First-principles data

| Compound | Method | Remark | Interfacial work of separation [J/m^2] |
|---|---|---|---|
| Zr3Ge (100)/hexagonal CuAlO2 (10-10) junction | r²SCAN+rVV10 | this method failed a lab check: work of separation | 2.01 |